When AlI3* → AlI2* + I* on Al/Rh-terminated RhAl(110) is calculated with harmonic transition-state theory on rev-vdW-DF2 (remark: this method missed its lab check on barriers; a pose with a barely broken bond is lower; it probably has a faster way to split; no saddle, as the path falls straight to the products), the base-10 logarithm of the per-site reverse rate constant in s⁻¹ at 300 °C and unit coverages is 10.3.
When the first transition state in the aqueous cleavage of the Si-O bond of Si(OH)3-OGa(OH)2(H2O) (a cluster model of a silicate of Ga) by HF with H3O⁺ (3 further explicit waters, etchant at 1 mol/L, its parts already together, associative path; at this point: Si-F forms and H transfer) is calculated with ωB97M-V/SMD//B3LYP-D4, the Si-O Wiberg bond order (bond to the leaving group) is 0.76, the central Si atomic charge (IAO) is 1.90 e, the IAO partial charge of the leaving oxygen atom is -1.00 e and the Si-F WBO (bond being formed) is 0.23.
When tetrakis(dimethylamido)zirconium adsorbed on hydroxylated (-111) surface of monoclinic ZrO2, with 4.5 bridging OH groups per nm² (A = 1.33 nm² per cell) is calculated with transition-state theory on HSE06-D3(BJ)//r²SCAN+rVV10 (remark: not checked against measurements; includes a rearrangement of the surface), the Arrhenius activation energy for molecular desorption (250 °C) is 3.10 eV, the decadic logarithm of the molecular desorption rate constant in s⁻¹ at 150 °C is -11.4, the decadic logarithm of the molecular desorption rate constant in s⁻¹ at 250 °C is -4.3, the decadic logarithm of the molecular desorption rate constant in s⁻¹ at 350 °C is 0.5 and the decadic logarithm of the molecular desorption rate constant in s⁻¹ at 450 °C is 3.9.
When the reaction CCHCHCHC* → CHCHC* + CHC* on Ru(0001) is calculated with harmonic transition-state theory on r²SCAN+rVV10//rev-vdW-DF2 (remark: the same calculation in rev-vdW-DF2 missed its lab check on barriers), the base-10 logarithm of the forward reaction rate constant in s⁻¹ at 200 °C is -4.3, the base-10 logarithm of the forward reaction rate constant in s⁻¹ at 300 °C is -1.2, the base-10 logarithm of the forward reaction rate constant in s⁻¹ at 400 °C is 0.9 and the base-10 logarithm of the per-site reverse rate constant in s⁻¹ at 300 °C and unit coverages is 2.1.
When Al on Hf's site next to interstitial F in monoclinic HfO2 (space group P21/c) (charge -1, spin 1/2, about C1 symmetry, nucleus: Hf with 7 O at 2.06 to 2.36 Å and 1 F at 2.20 Å, 2.24 Å from the atom with the most spin) is calculated with PBEsol on HSE06 geometries (remark: this charge is never the stable one; the isotropic part lacks core polarization), the Hf-177 isotropic HFCC is -10.3 MHz and the axial hyperfine constant b of hafnium-177 with A∥ = a + 2b is 0.59 MHz.
We ran BEEF-vdW on rev-vdW-DF2 geometries on an ordered monolayer of the carboxylic acid C7HF5O2 (R-COOH → RCOO* + ½ H2, R = pentafluorophenyl) on clean copper (111) surface (grafting density 2.6 molecules/nm², 1 per simulation cell) (remark: not checked against measurements) and found that its energy of reaction per attached molecule starting from the unfunctionalised substrate and the gas (negative if downhill) is -0.63 eV and its work function Φ of the uncoated substrate is 4.99 eV.
When an O atom (bonded to 2 In and 1 Ga at 1.84 to 2.19 Å) in amorphous InGaO_x (In/Ga = 1/2) (defect-free, melt-quenched sample 2) is calculated with LAK on r²SCAN geometries (remark: such values missed their lab check; a learned potential made the glass), the ¹⁷O quadrupole coupling C_Q (eQV_zz/h) is 4.66 MHz.
We ran DFT (r2SCAN) on a defect pair of a H interstitial and Al incorporated on the Ti sublattice in anatase (TiO2) (charge state 0) (remark: such values missed their lab check) and found that its initial-state O 1s core-level binding-energy shift relative to the perfect crystal, averaged over 2 atoms 3.2 Å from the defect center is 0.01 eV, its initial-state O 1s core-level binding-energy shift relative to the perfect crystal, averaged over 2 atoms 3.3 Å from the defect center is 0.01 eV, its initial-state shift in O 1s core-electron binding energy (ΔCEBE) from its perfect-crystal value, for a single atom 3.5 Å from the defect center is 0.06 eV, its initial-state shift in O 1s core-electron binding energy (ΔCEBE) from its perfect-crystal value, for a single atom 4.5 Å from the defect center is 0.16 eV and its initial-state shift in O 1s core-electron binding energy (ΔCEBE) from its perfect-crystal value, for a single atom 4.9 Å from the defect center is 0.19 eV.
When Ti on Ta's site at the stacking fault on (0001) in TaSi2 (space group No. 180) (displacement vector 1/6[2-1-10]) is calculated with PBEsol on r²SCAN geometries (remark: not checked against measurements), the ΔE_seg (site adjacent to the fault plane, nearest position, negative = segregation favored) is 0.180 eV and the ΔE_seg (most favorable site near the fault, negative = segregation favored) is 0.044 eV.
When polar o-Hf0.5Zr0.5O2 co-doped on the cation sublattice with Gd (3.12%) and Ta (3.12%) (relaxed lattice parameters and positions (zero stress), one Hf15Zr15GdTaO64 SQS, no configurational averaging) is calculated with r²SCAN+rVV10 (remark: not checked against measurements), the polycrystalline bulk modulus in the Hill approximation is 215 GPa and the Hill-averaged shear modulus is 113 GPa.
When a Ge dangling bond (backed by two Ge and one Si) near the interface of SiO2 on relaxed Si0.25Ge0.75(001) (0.5 Å into the Si0.25Ge0.75 from interface 2, total charge 0, reaction: Ge-H → bare Ge + H in a nearby bond) is calculated with RPBE + transition-state theory with a kT/h prefactor (remark: one path at one site in one model; the products have a lower arrangement; the same calculation in HSE06 missed its lab check), the decadic logarithm of the ZPVE-corrected rate constant of the reverse reaction in s⁻¹ at 125 °C is 5.2 and the decadic logarithm of the ZPVE-corrected rate constant of the reverse reaction in s⁻¹ at 400 °C is 8.6.
We ran r²SCAN with HSE06 band edges on a Si interstitial in wurtzite BeO (space group No. 186) (dopant-favourable growth limit, μ_Si − μ_Si(elemental) = 0 eV) (remark: a lower state may be missing; not converged with the cell's size; an unsure finite-size correction; not checked against measurements) and found that its formation energy E_f of the defect with charge -3 for a Fermi level at the top of the valence band is 34.79 eV and its formation energy E_f of the defect with charge -4 for a Fermi level at the top of the valence band is 42.24 eV.
When an O atom (neighbours Zn at 1.86 Å (which has 3 O), Ga at 1.93 Å (4 O), Ga at 1.98 Å (5 O); 3.73 Å from the defect) at an O vacancy (charge +2; the missing O was bonded to 2 In and 1 Zn; nearest metals In at 2.5 Å, Zn at 2.6 Å, In at 2.7 Å, Ga at 3.3 Å and Ga at 3.6 Å) in a-InGaZnO4 at a low density of 4.75 g/cm³ is calculated with LAK ΔSCF on r²SCAN geometries (remark: not checked against measurements; a learned potential made the glass; the structure isn't a minimum in HSE06; includes a lasting rearrangement of the glass; without the cell's charged background, about 0.2 eV higher per unit of positive charge), the O 1s core-level binding energy shift relative to the O average in the defect-free film is 0.70 eV.
We ran r²SCAN+rVV10 on gadolinium- and germanium-doped Pca2_1 ZrO2 with the two dopants on 12.5% and 6.25% of the cation sites respectively and 3.12% of the O sites vacant for charge compensation (relaxed lattice parameters and positions (zero stress), one Zr26Gd4Ge2O62 SQS, no configurational averaging) (remark: the polar phase is strongly distorted) and found that its effective coordination number of Gd is 6.9, its mean bond length around Gd is 2.322 Å, its effective coordination number of Zr is 6.4, its mean bond length around Zr is 2.137 Å, its effective coordination number of Ge is 4.4 and its mean bond length around Ge is 1.825 Å.
We ran ωB97M-V//PBE0-D3(BJ) on the gas-phase reaction BMe2(vinyl) → BHMe2 + C2H2 (remark: not checked against measurements) and found that its ΔH^‡(298 K), single step is 217.8 kJ mol⁻¹, its Δ‡G (one step, 298 K, 1 bar) is 222 kJ mol⁻¹, its Δ‡G (one step, 500 K, 1 bar) is 222 kJ mol⁻¹ and its Δ‡G (one step, 700 K, 1 bar) is 222 kJ mol⁻¹.
We ran B3LYP-D4/C-PCM with no outer waters on [V(OH)2(H2O)4]+ in water (octahedral structure, 2S + 1 = 3) and found that its bond distance d(O–H) for the H with the most positive atomic charge is 0.971 Å, its zero-point energy (ZPE) is 327.9 kJ mol⁻¹ and its number of atoms coordinated to V is 6.
We ran PW6B95-D3(BJ)//ωB97X-D3(BJ) on the gas-phase protolysis Ir(C2H4)2Cp + CH3OH → Ir(C2H4)2(CH3O) + CpH (remark: the same calculation in ωB97M-V missed its lab check on transition metals' reaction enthalpies) and found that its 298 K reaction enthalpy is 193.2 kJ mol⁻¹.
When [Hf(C5H7O2)(OH)3(H2O)] in aqueous solution (distorted octahedral, singlet, ligand bound by 2 carbonyl O; ligand, in any protonation state: acetylacetonate) is calculated with B3LYP-D4/C-PCM with no outer waters, the bond length from Hf to the ligand's carbonyl O is 2.173 Å, the minimum Hf–OH bond distance is 2.015 Å, the longest Hf–O(hydroxide) bond length is 2.021 Å and the Hf–OH₂ distance is 2.355 Å.
We ran r²SCAN+rVV10 on monoclinic (P21/c) ZrO2 with Ge on 3.12% of the cation sites (stress-free, one quasi-random Zr31GeO64 cell) and found that its effective coordination number of Ge is 5.6, its mean bond length around Ge is 1.931 Å, its effective coordination number of Zr is 6.6, its mean bond length around Zr is 2.138 Å, its effective coordination number of O is 3.4 and its mean bond length around O is 2.131 Å.
When a free-standing 1.49 nm thick (001) film of TiSi2 (space group No. 70) (slab of 7 atomic planes at 300 K, current flow parallel to [1-10], indexed with a shortest and c longest) is calculated with RPBE on rescaled r²SCAN geometries (remark: not checked against measurements), the width-normalised ballistic conductance for a chemical potential shift of -0.2 eV is 8.83 G₀/nm, the width-normalised ballistic conductance for a chemical potential shift of -0.1 eV is 7.42 G₀/nm, the width-normalised ballistic conductance for a chemical potential shift of +0.1 eV is 8.08 G₀/nm and the width-normalised ballistic conductance for a chemical potential shift of +0.2 eV is 10.4 G₀/nm.
When a Si atom (bonded to 2 O at 1.63 Å, 1 S at 2.12 Å and 1 Si at 2.31 Å; bonded to the added S; 0.1 Å into the Si from the interface) at a regular Si-Si bond with added S (charge 0; 1.5 Å into the Si from the interface) in a stack of SiO2 on Si(001) (model 3) is calculated with HSE06 ΔSCF (remark: atoms' shifts narrowly missed their lab check; one small model of the interface; the frozen core made Si's shifts 12% too large in test molecules), the defect-induced shift in the Si 2p binding energy of the same atom is 0.71 eV.
We ran DFT (PBEsol) on YNi12B6 (space group No. 166) (r2SCAN-relaxed structure) and found that its (ρ₀λ)_a, constant mean free path is 14.6 ×10⁻¹⁶ Ω m², its ρλ along the c axis at constant λ is 12.2 ×10⁻¹⁶ Ω m² and its ρ×λ figure of merit (constant mean free path, from the isotropic average of the conductivity tensor) is 13.7 ×10⁻¹⁶ Ω m².
We ran DFT (r2SCAN) on Gd on Ge's site in GeSi3 (space group P-4m2) (an ordered alloy) (remark: may be far off, from a poor partition) and found that its Q_Bader(Gd), q = +1 is 1.46 e and its Q_Bader(Gd), q = -1 is 1.53 e.
When gaseous BH3(NH3) (name: amminetrihydridoboron) is calculated with binary-encounter-Bethe (BEB) theory on Hartree-Fock orbitals with an ωB97M-V threshold (remark: not checked against measurements), the total ionization cross section at an incident electron energy of 100 eV is 6.25 Å², the total ionization cross section at an incident electron energy of 200 eV is 4.83 Å², the total ionization cross section at an incident electron energy of 500 eV is 2.78 Å² and the total ionization cross section at an incident electron energy of 1000 eV is 1.68 Å².